gas-phase dissociative ionization e⁻ + SiH(vinyl) → SiH + C2H3⁺ + 2 e⁻
functional: ωB97M-V//ωB97X-D3(BJ)
remark: not checked against measurements
thermochemical onset at 0 K: 12.12 eV

freestanding AlN thin film with (0001) orientation and 6 cation layers derived from the wurtzite structure (P63mc), 2×2 lateral supercell (A = 33 Å²), F⁻ anions added on the positive polar face and H⁺ cations on the negative one, 2 per face
functional: HSE06 on r2SCAN+rVV10 geometries
remark: not checked against measurements; sensitive to the arrangement of H; the k-mesh can miss a band edge
electron affinity E_vac − EC (bulk EC, surface with positive bound polarization charge): 2.74 eV
electron affinity from the bulk CBM at the negative polar surface: 2.24 eV

gaseous SnI3⁺, singlet, cation of: tin triiodide
functional: ωB97X-D3(BJ)
harmonic vibrational wavenumber (mode 1 of 6, in increasing order): 54 1/cm
harmonic vibrational wavenumber (mode 2 of 6, in increasing order): 54 1/cm
harmonic vibrational wavenumber (mode 3 of 6, in increasing order): 73 1/cm
harmonic vibrational wavenumber (mode 4 of 6, in increasing order): 183 1/cm
harmonic vibrational wavenumber (mode 5 of 6, in increasing order): 288 1/cm
harmonic vibrational wavenumber (mode 6 of 6, in increasing order): 288 1/cm

V_N near the Al0.25Ga0.75N/GaN(0001) interface, with the Al0.25Ga0.75N pseudomorphic, 6.1 Å from interface 1 into the Al0.25Ga0.75N facing the Ga-polar (0001) face of GaN, bonded to 1 Al plus 3 Ga
functional: hybrid DFT (HSE06)
remark: one site in one model; a metastable level; this method missed its lab check
trap energy ET − EV for the +3/+2 transition, with respect to the GaN valence band: 0.55 eV
(+3/+2) charge transition level below the CBM of GaN: 2.66 eV
trap energy ET − EV for the +3/+2 transition, with respect to the Al0.25Ga0.75N valence band: 0.71 eV
(+3/+2) charge transition level below the CBM of Al0.25Ga0.75N: 3.01 eV
trap energy ET − EV for the +2/+1 transition, with respect to the GaN valence band: 0.45 eV
(+2/+1) charge transition level below the CBM of GaN: 2.76 eV

surface reaction AlHBr2* → AlBr2* + H* on the Al-terminated γ-TiAl(110) surface
functional: rev-vdW-DF2
remark: this method puts whole depositions too far uphill
ΔrE for separately adsorbed species: -0.47 eV

lone antimony atom on a free-standing one-layer 1T-HfS2 membrane with two S vacancies, one in each face and as near each other as possible
functional: HSE06+rVV10 on r2SCAN+rVV10 geometries
remark: the same calculation in r2SCAN+rVV10 missed its lab check; may not be converged
E_bind at the most favourable binding site, free-atom reference, positive when bound: 4.71 eV
energy of the transition state for crossing the sheet, with the free atom as zero: -2.23 eV
ΔE at the most stable site, relative to an adatom on the defect-free sheet: -4.12 eV
energy difference between the penetration transition state and an adatom on the pristine sheet, positive if the transition state is higher: -1.64 eV

hexagonal ZnO in #186, interstitial sodium at a prismatic stacking fault lying in the (11-20) plane, fault vector 1/2[1-101], defect charge q = +1
functional: PBEsol on r2SCAN geometries
remark: not checked against measurements
E_seg at the most favorable fault site, negative for attraction to the fault: -1.618 eV

monoclinic HfO2 in P21/c, interstitial Fe, charge +1, spin 3/2, about Ci symmetry, nucleus: Fe with 4 O at 2.01 to 2.04 Å and 2 Hf at 2.48 Å, part of the defect and with the most spin
functional: PBEsol on HSE06 geometries
remark: transition-metal guests' couplings missed their lab check; the orbital term is left out, and may be large
isotropic ⁵⁷Fe hyperfine coupling constant A_iso: -12.3 MHz
iron-57 axial hyperfine constant (A∥ − A_iso)/2: -8.54 MHz

single gas-phase pair of neutral Sb and Ba atoms, lowest state found, impact parameter b = 0, vs. Ecm
functional: scalar-relativistic PBE0
remark: not checked against measurements
apsis of the collision at 1000 eV: 0.746 Å
apsis of the collision at 3000 eV: 0.536 Å

O vacancy with extra NH, near the a-HfO2/a-In2O3 interface, 5.4 Å into the a-HfO2 from interface 1
functional: HISS
remark: one site in one model; a nearby site is lower; a lower state of another sort isn't counted; a lower structure may be missing; the passivant doesn't stay bonded at the defect; includes a wider rearrangement of the stack; not checked against measurements
NH binding energy (positive = bound) vs. the free radical, charge state +2 before and after: 2.97 eV
binding energy EB relative to the NH radical in vacuum (electron chemical potential at the VBM of amorphous In2O3, positive means bound): 6.70 eV
binding energy with respect to the gas-phase NH radical (positive when bound) for a Fermi level in the middle of the amorphous In2O3 band gap: 3.74 eV

Ir, diffusion of Ir-site Pt via Ir vacancies, path: the lowest for long-range travel
functional: DFT-PBEsol
remark: this method missed its lab check
lowest principal component of the activation elastic dipole tensor, transition state minus the orientation average of the ground state (positive if the crystal expands): -1.5 eV
second-largest eigenvalue of the migration dipole tensor P_sad − ⟨Pgs⟩, ground state averaged over its orientations, positive sign for dilation: 5.4 eV
ΔP_max, largest principal elastic dipole of the transition state after subtracting the orientation-averaged ground-state dipole (positive for dilatation of the crystal): 20.5 eV

otherwise uncovered (10-10) surface of GaN, reaction Cl* + H* → HCl(g) (recombinative desorption) at two top atoms that surface each other across a trough (Ga-Cl and N-H), surface supercell of 1.32 nm²
functional: HSE06-D3(BJ)//r2SCAN+rVV10
remark: r2SCAN+rVV10 missed its lab check on barriers; no saddle was found
forward reaction barrier, Ea,fwd: 2.95 eV

Mo(110)-(2×1) with 0.5 ML of O in threefold hollow sites, surface Mo atom (bonded to O and 10 Mo, and to O of the adsorbate; 1.1 Å below the adsorbate-free surface's top heavy atom) beside intact adsorbed EtOH, surface concentration Γ = 0.89 nm⁻²
functional: PBEsol ΔSCF on r2SCAN+rVV10 geometries
binding energy Eb of the molybdenum 3d5/2 level with respect to the Fermi energy after calibration to one experimental line: 228.14 eV
Mo 3d5/2 binding energy shift relative to the substrate peak: 0.25 eV

w-Al0.75Sc0.25N:La with La at 12.5% of cation sites, σ = 0, monodomain, single SQS configuration, Al30Sc12La6N48
functional: hybrid DFT (HSE06)
remark: the same calculation in r2SCAN+rVV10 missed its lab check
d33 piezoelectric coefficient: 18.2 pm/V
d31 piezoelectric coefficient: -7.5 pm/V
d15 piezoelectric coefficient: -5.4 pm/V
piezoelectric strain coefficient d33,f of a laterally clamped film, along c: 10.16 pm/V

GaP, vacancy–H defect pair (v_{Ga}–H_{i}), defect charge 0, point group C3v
functional: RPBE at r2SCAN's lattice
bond length r(H–P) at the defect centre (64-site cell, one-point Brillouin-zone sampling): 1.427 Å

amorphous Si3N4 with 4.3 NH2 and 4.3 NH per nm², HfI4 adsorbed on a full inhibitor layer of acetic acid (bound by AcOH + NH2* → C2H3O2* + NH3; 4.3 per nm²), less one molecule per cell,, 1.16 nm² cell
functional: transition-state theory on HSE06-D3(BJ)//r2SCAN+rVV10
remark: not checked against measurements; one patch of a glass that a learned potential made; the slab has a lower form; with estimated vibrations
Arrhenius activation energy of molecular desorption at 250 °C: 2.28 eV
log10(k_des/s⁻¹) for molecular desorption at 150 °C: -8.5
log10(k_des/s⁻¹) for molecular desorption at 250 °C: -3.3
log10(k_des/s⁻¹) for molecular desorption at 350 °C: 0.2

gaseous SnMe(OH)2, name: dihydroxo(methyl)tin
functional: r2SCAN-D4//ωB97X-D3(BJ)
remark: not checked against measurements
vertical ionisation energy (VIE): 8.11 eV
adiabatic ionization energy (AIE): 7.30 eV
EA_vert: 1.50 eV
EA_adiab: 2.16 eV
vertical detachment energy (VDE) of the anion: 2.56 eV

gas-phase reaction [Zn(CF3)2]2 → 2 Zn(CF3)2
functional: a collision-limit estimate on ωB97M-V//PBE0-D3(BJ)
remark: not checked against measurements; the dimer is a loose pair
upper-bound log10 k(p→∞) at 200 °C, with k in s⁻¹: 12.3

O interstitial in 1:1:2 (In:Ga:Zn) amorphous In-Ga-Zn oxide, site-averaged value
functional: HSE06 (relaxed in HSE06)
remark: a learned potential made the glass; not checked against measurements, and a related check on crystals missed
effective Hubbard correlation energy U of the defect: -0.72 eV

rutile TiO2 codoped with 1 Al_Ti and 1 F_O per 8 f.u., energetically preferred among sampled configurations, (110) thin film coherent with RuO2, Cm structure
functional: DD-PBE0 on r2SCAN+rVV10 geometries
remark: not checked against measurements
calculated band gap: 3.5 eV

carbon-doped oxide (SiCOH) with two CH3 for every three Si (amorphous Si27C18O45H54 model), one CH4 molecule, static structure, most stable location in one simulation box, center-to-nearest-atom distance in undisturbed glass: 1.04 Å, shortest H···H contact: 2.46 Å
functional: r2SCAN+rVV10
remark: the glass is a bond-switching model
harmonic vibrational frequency of the guest's 7th highest mode with the glass atoms frozen: 1320 1/cm
harmonic vibrational frequency of the guest's 8th highest mode with the glass atoms frozen: 1320 1/cm
harmonic vibrational frequency of the guest's 9th highest mode with the glass atoms frozen: 1310 1/cm
harmonic vibrational frequency of the guest's 10th highest mode with the glass atoms frozen: 240 1/cm
harmonic vibrational frequency of the guest's 11th highest mode with the glass atoms frozen: 170 1/cm
harmonic vibrational frequency of the guest's 12th highest mode with the glass atoms frozen: 150 1/cm

polycrystalline bcc W interconnect line with no liner, aspect ratio of 2, T = 295 K, totally diffuse walls, grain length matching line width
functional: PBEsol + a Boltzmann-Landauer line model
remark: not checked against measurements; some of the line model's inputs missed their lab checks
line resistance per unit length at 8 nm trench width: 2330 Ω/μm
line resistance per unit length at 10 nm trench width: 1240 Ω/μm
line resistance per unit length at 15 nm trench width: 404 Ω/μm
line resistance per unit length at 20 nm trench width: 186 Ω/μm
line resistance per unit length at 50 nm trench width: 17.8 Ω/μm

electron attachment to an isolated RuCl3(NH2) molecule with dissociation into neutral RuCl3 and the NH2⁻ anion
functional: CCSD(T)//ωB97X-D3(BJ)
remark: not checked against measurements; some of this molecule's thresholds have a large triples correction
thermochemical onset at 0 K: 1.82 eV

the gas-phase reaction AsH2(NHMe) → AsH3 + HN=CH2
functional: ωB97M-V//PBE0-D3(BJ)
remark: not checked against measurements
enthalpy of reaction at 298 K: 73.1 kJ mol⁻¹
reaction Gibbs free energy at 298 K and 1 bar: 30 kJ mol⁻¹
reaction Gibbs free energy at 500 K and 1 bar: 0.0 kJ mol⁻¹
reaction Gibbs free energy at 700 K and 1 bar: -28 kJ mol⁻¹